formula	symmetry	theory	computed energy band gap [eV]	experiment
rutile HfO2	#136	GW (G0W0 from PBE)	5.52	HfO2 (monoclinic, P21/c): band gap = 5.8 eV